Calculated properties

| formula | system | functional | remark | result |
|---|---|---|---|---|
| an O vacancy near the interface of amorphous SiO2 on amorphous InGaZnO4 (model 2) | 1.2 Å into the amorphous InGaZnO4 from interface 1 | HISS | one site in one model; the glass itself may hold the carrier; the defect moves or rebonds away from this site; a nearby site is lower; a lower structure may be missing; the same calculation in HSE06 missed its lab check | (+2/0) charge transition level above the VBM of amorphous InGaZnO4 3.53 eV |
| O_i point defect near the interface of a-Al2O3 on a-InGaZnO4 | 5.3 Å into the amorphous InGaZnO4 from interface 2, bonded to 1 Ga + 1 O + 1 Zn at charge +2, bonded to 1 Ga + 2 In at charge -2 | DFT-r2SCAN | one site in one model; the glass itself may hold the carrier; not converged with the cell's size; its depth differs with its charge; the same calculation in HSE06 missed its lab check | (0/-2) charge transition level above the VBM of amorphous InGaZnO4 0.90 eV |